Calculated properties

- In4PSb3 (space group P3m1), biaxial ε_∥ = +1.6%, (0001) plane: DFT (PBEsol) strain normal to the (0001) plane -0.873 %
- ZnMgO2 (space group Pmn21): DFT (PBEsol) lowest optical phonon at the zone centre (negative if imaginary) 71.78 cm⁻¹, mean electronic relative permittivity 3.687, long-wavelength refractive index (mean over directions) 1.920
- Ru8N5 (space group P4/mmm), at the lattice parameters of Ta8N5: MS2 net moment 0.3 μB/atom
- CoFe (space group Cmm2), +4.5% biaxial strain in the (010) plane: WC (remark: doubtful: it includes the strain energy of another functional's geometry) energy relative to the unstrained cell 41.23 meV/atom